First-principles data

In4AlN2Sb3 (#8) was studied in r²SCAN, where its density of states within about 0.4 eV of the Fermi level equals 0.219 states/eV per atom.
Within r²SCAN, the point defect V_{Si}⁰ (site 6 of 8) in Hf3ZrTi4Si8 (#6) (simulation box of 32 atoms) is found to have a density of states within about 0.4 eV of the Fermi level of 0.436 states/eV per atom.